{"compound": "zinc blende SiGe", "system": "point defect Cd_Si, an ordered alloy, charge 0, spin 1, about C3v symmetry, nucleus: Ge with 4 Si at 2.40 to 2.41 Å, 3.81 Å from the atom with the most spin, mean of 6 alike", "method": "HSE06", "remark": "the ground state is unsure; probably depends on the cell's size", "local spin population from Voronoi analysis [electrons]": 0.033, "atomic s spin population ρs (PAW sphere) [electrons]": 0.002, "integrated p spin density inside the atomic PAW sphere [electrons]": 0.020, "d-orbital spin population in the atom's PAW sphere [electrons]": 0.001}
{"compound": "gas-phase insertion Al(CH3CH(CH3)O)(CH3)2 + GeH2 → Al(CH3CH(CH3)O)(GeH2CH3)(CH3)", "method": "ωB97X-D3(BJ)", "Al–C distance in the product (broken bond) [angstrom]": 3.72, "residual Al···C Mayer bond order in the product after cleavage of that bond": 0.00, "length of the newly formed Al–Ge bond in the product [angstrom]": 2.46, "MBO of the newly formed Al–Ge bond in the product": 0.93, "length of the newly formed Ge–C bond in the product [angstrom]": 1.97, "MBO of the newly formed Ge–C bond in the product": 1.07}
{"compound": "O-vacancy defect with NH added, near the a-SiO₂/a-InGaZnO₄ heterointerface", "system": "0.3 Å deep in a-SiO₂, measured from interface 1", "method": "HISS", "remark": "one site in one model; the passivant doesn't stay bonded at the defect; not checked against measurements", "EB vs. free NH radical, positive if bound, constant charge +1 [eV]": 5.42}
{"compound": "a bilayer of GaSe-type Ga2SeTe (Se-Ga-Ga-Te from the bottom) on ZrSe2 in AbC CbbC stacking", "system": "sites lettered from the bottom, anions in capitals, strained to a common lattice", "method": "LDA", "remark": "not checked against measurements; rough, as the gap is nearly or fully closed", "energy relative to AbC AccA stacking [meV per unit cell]": 73.40, "interlayer spacing d (between the facing atomic planes) [angstrom]": 3.609, "electrostatic potential difference (vacuum above minus vacuum below) [mV]": 540.9}
{"compound": "β-phase Ga₂O₃ (C2/m) doped on Ga sites to Ta/(Ta + Ga) = 2.5 at.% (9.5×10²⁰ Ta atoms/cm³)", "system": "ordered neutral dopants, site CN = 6 (O neighbors), undoped-host lattice (r2SCAN), site sym. m, w/o SOC", "method": "TASK on r2SCAN geometries", "remark": "not checked against measurements", "EF − EC (undoped host with the same number of electrons in jellium) [eV]": 0.976}
{"compound": "glassy SrTiO₃", "system": "reaction Ti-O + HF → Ti-F + H-O of one molecule with one Ti-O bond, at one 1.8 Å bond picked as typical, with the attacked Ti bonded to 4 O, and the leaving O to 1 Ti and 4 Sr at angles of 83°, 86°, 106° and 120° to the bond", "method": "PBE0-D3(BJ) on r2SCAN+rVV10 geometries", "remark": "the same calculation in r2SCAN+rVV10 missed its lab check on reaction energies; a learned potential made the glass; other bonds change too; the search is unsure in glasses with a metal; the molecule falls apart with no barrier; the attacked bond doesn't fully break", "reaction energy ΔE referenced to the isolated molecule and the bare glass, negative if favorable [eV]": -0.68}
{"compound": "the product complex of the gas-phase protolysis Rh(EtCp)(chd) + N2H4 → Rh(NH2NH)(chd) + EtCpH", "system": "singlet; EtCpH: 1-ethylcyclopentadiene, chd: 1,3-cyclohexadiene", "method": "ωB97X-D3(BJ)", "H–C distance (bond formed in the reaction) [angstrom]": 1.10, "Mayer bond order (MBO) of the H–C bond created during the reaction": 0.89}
{"compound": "H-terminated Si(111) (one H per surface Si atom)", "system": "etch step (*Si)Si(OH)3 + H(g) → *Si• + SiH(OH)3(g) (H• breaking the last Si-Si back bond), lateral cell size: 1.15 nm²", "method": "HSE06-D3(BJ)//r2SCAN+rVV10", "remark": "its k-points omit Γ, so the gap may be too wide", "calculated thin-slab bandgap (before the etch step, surface states included) [eV]": 1.85, "HOMO level of the slab before the etch step (E_vac = 0) [eV]": -5.28, "vacuum-referenced lowest unoccupied eigenvalue of the slab prior to the step [eV]": -3.43, "calculated thin-slab E_gap incl. surface states after reaction and desorption of any volatile product [eV]": 1.51, "highest occupied orbital energy ε_HOMO of the slab relative to E_vac (post-step, any volatile product removed) [eV]": -5.30, "slab LUMO energy vs. vacuum after reaction, with any gas-phase product removed [eV]": -3.79}
{"compound": "gaseous MnH(CO)4", "system": "name: tetracarbonylhydridomanganese", "method": "binary-encounter-Bethe (BEB) theory on Hartree-Fock orbitals with an ωB97M-V threshold", "remark": "not checked against measurements", "total ionization cross section at an incident electron energy of 10 eV [Å²]": 0.0962, "total ionization cross section at an incident electron energy of 12 eV [Å²]": 0.460, "total ionization cross section at an incident electron energy of 15 eV [Å²]": 1.20, "total ionization cross section at an incident electron energy of 20 eV [Å²]": 2.89}
{"compound": "second transition state in the aqueous cleavage of the Ge-Ge bond of GeH(GeH3)(OH)-GeH3 (a cluster model of germanium) by HF with H3O⁺", "system": "3 further explicit waters, etchant at 1 mol/L, its parts already together, associative path; at this point: Ge-Ge breaks", "method": "ωB97M-V/SMD//B3LYP-D4", "Ge–Ge(leaving group) Wiberg bond index": 0.19, "IAO partial charge of the central Ge [e]": 1.01, "intrinsic atomic orbital (IAO) charge of the departing germanium [e]": -0.29}
{"compound": "acetylacetonate release AlH₂(acac)* → AlH₂* + acac* on platinum (111)", "system": "acac: acetylacetonate", "method": "r2SCAN+rVV10//rev-vdW-DF2", "remark": "this method puts whole depositions too far uphill; a bond is so stretched that an adsorbate may be little more than its pieces", "reaction energy relative to isolated adsorbed species, without coadsorbate interactions [eV]": -1.50}
{"compound": "AlN (aluminum nitride)", "system": "nearest-neighbor Ga_Al–V_N pair, net magnetization 0 μB (q = -1), 1 μB (q = -2), metastable geometry for q = -1", "method": "r²SCAN", "remark": "a lower electronic state was found; such barriers missed their lab check, and real ones can be far lower", "classical barrier to electron trapping by the defect in charge state -1, from configuration-coordinate curves [eV]": 0.06, "Marcus barrier for conduction-band electron capture by the -1 charge state [eV]": 0.06}
{"compound": "gaseous ScF3", "system": "name: scandium trifluoride", "method": "binary-encounter-Bethe (BEB) theory on G0W0 levels//ωB97X-D3(BJ)", "remark": "not checked against measurements", "⟨σ_ion v⟩ for Maxwellian electrons at kT_e = 2 eV [m³/s]": 2.6e-17, "⟨σ_ion v⟩ for Maxwellian electrons at kT_e = 3 eV [m³/s]": 4.2e-16, "⟨σ_ion v⟩ for Maxwellian electrons at kT_e = 5 eV [m³/s]": 4.3e-15, "⟨σ_ion v⟩ for Maxwellian electrons at kT_e = 10 eV [m³/s]": 3.1e-14}
{"compound": "HfZrO4", "space_group": "Pc", "system": "La on Zr's site next to W on Hf's site, polar orthorhombic phase, Hf and Zr in alternate (001) planes, charge -1, spin 1, about C1 symmetry, nucleus: Zr with 7 O at 2.04 to 2.25 Å, 3.43 Å from the atom with the most spin", "method": "HSE06", "remark": "not checked against measurements; the sign means little, as η is near 1", "quadrupolar coupling constant of ⁹¹Zr [MHz]": 14.8, "asymmetry parameter η": 0.91}
{"compound": "low-cristobalite SiO₂(101) carrying 4.9 single silanol (≡Si–OH) sites per nm²", "system": "etch step (*O)3SiCl + HF(g) + H2O(g) → (*O)3SiF + HCl(g) + H2O(g) (HF replacing Cl, with H2O as the proton's relay), lateral cell size: 1.63 nm²", "method": "r2SCAN+rVV10", "remark": "this method missed its lab check on barriers", "forward barrier from the adsorbed state [eV]": 1.09}
{"compound": "monoclinic hafnium oxide", "system": "nearest-neighbor Si_Hf–Cuᵢ pair, charge 0, spin 1/2, about C1 symmetry, nucleus: Cu with 5 O at 2.02 to 2.23 Å, 1 Si at 2.16 Å and 2 Hf at 2.71 to 2.81 Å, part of the defect and with the most spin", "method": "r2SCAN on HSE06 geometries", "remark": "transition-metal guests' couplings missed their lab check; much of the isotropic part may be the PAW potential's error; the orbital term is left out, and may be large", "Fermi contact contribution to the ⁶³Cu hyperfine coupling [MHz]": 441}
{"compound": "Ru(0001), with a full layer of H in fcc hollows", "system": "C atom (in a molecule with no bond to the surface; bonded to 3 H and C; one of 2 alike) of intact adsorbed SiMe3(NEt2), coverage 0.99 per nm²", "method": "r2SCAN ΔSCF on r2SCAN+rVV10 geometries", "remark": "its lab check passed, but had no case like this; at best metastable, as a reacted form is lower", "C 1s BE (vs. EF, one-point calibration to experiment) [eV]": 284.14}
{"compound": "non-crystalline In–Ga–Zn oxide with [In]:[Ga]:[Zn] = 1:4:1", "system": "O atom (bonded to 1 In, 1 Ga and 1 Zn at 1.87 to 2.07 Å), quenched, defect-free, sample ID 6", "method": "LAK on r2SCAN geometries", "remark": "such values missed their lab check; a learned potential made the glass", "¹⁷O quadrupole coupling constant (C_Q) [MHz]": 3.40}
{"compound": "non-crystalline In–Ga–Zn oxide with [In]:[Ga]:[Zn] = 2:1:3", "system": "O atom (bonded to 2 In and 2 Zn; 2.61 Å from the defect) at interstitial H (charge -1; as a hydroxyl; nearest metals Ga at 2.3 Å, Zn at 2.6 Å, Ga at 2.6 Å, In at 2.8 Å and In at 2.8 Å)", "method": "HSE06 on r2SCAN geometries", "remark": "such values missed their lab check; a learned potential made the glass; metals trap two of the electrons, and in HSE06 such forms are almost never as stable as charge +1; includes a lasting rearrangement of the glass", "¹⁷O quadrupole coupling constant (C_Q) [MHz]": -0.80}
{"compound": "hexagonal lanthanum oxide", "space_group": "#164", "system": "point defect Bi_La, total magnetic moment 1 μB for q = -1 and 0 μB for q = -2", "method": "HSE06", "remark": "one charge is never the lowest (negative U); the same atoms are lower as another defect", "E(-/2-) - E_VBM [eV]": 3.69, "E_CBM - E(-/2-) [eV]": 1.55}
{"compound": "Sn solute at the Σ7(321)[1̄11] STGB of fcc Ir", "system": "area per solute atom of 0.83 nm²", "method": "RPBE", "remark": "the same calculation in r2SCAN missed its lab check", "lowest segregation energy, referenced to a substitutional site in bulk Ir (negative values favour segregation) [eV]": -0.80}
{"compound": "Rh(CH2CHCHCH2)Cp adsorbed on Rh(111) precovered with 1.9 (Cp) per nm²", "system": "periodic surface cell of 1.57 square nanometres", "method": "rev-vdW-DF2", "sum of net atomic Bader charges over the adsorbate [e]": -0.15, "change in surface work function after adsorption [eV]": -0.20, "wavenumber of the stiffest harmonic adsorbate mode [cm^-1]": 3129}
{"compound": "bare GaN(0001)-2×2 surface with Ga adatoms", "system": "reaction Zn(C2H5)2(g) → ZnC2H5* + C2H5* (dissociative adsorption; ZnC2H5 goes to the Ga rest atom and C2H5 to the Ga adatom) at an adatom and the nearest rest atom (bare Ga and bare Ga), 1.05 nm² simulation cell", "method": "RPBE//r2SCAN+rVV10", "remark": "not checked against measurements; one fragment hasn't reached its own site; other bonds change too", "reaction energy relative to the separated reactants [eV]": -0.54}
{"compound": "substitutional fluorine impurity (F_O) in an amorphous oxide of Ga and Zn in the atomic ratio 1:5", "system": "parent site O, CN = 4: Ga (1.87 Å), Zn (2.02, 2.03, 2.12 Å)", "method": "r²SCAN", "remark": "a learned potential made the glass; not checked against measurements; one site in one model; one of its charges may have a lower form; the ion has left its site, so it's more like an interstitial near a neutral vacancy; includes a lasting rearrangement of the glass", "E_CBM - E(+/-) [eV]": -0.88}